We ran r2SCAN+rVV10 on LaAgSb (P63/mmc) and found that its Im ε_inter at ħω = 3 eV is 14 and its Im ε_inter at ħω = 5 eV is 8.7.
We ran r²SCAN on Ca₃In₂Sn (Cmmm, #65) and found that its Im ε_inter at ħω = 3 eV is 9.1 and its Im ε_inter at ħω = 5 eV is 5.3.
When bismuth (Im3̄m, #229) is calculated with r2SCAN+rVV10, the Im ε_inter at ħω = 3 eV is 14 and the Im ε_inter at ħω = 5 eV is 1.8.
We ran r²SCAN on Y3Zr2NbN6 (C2/m) and found that its Im ε_inter at ħω = 3 eV is 2.4 and its Im ε_inter at ħω = 5 eV is 4.1.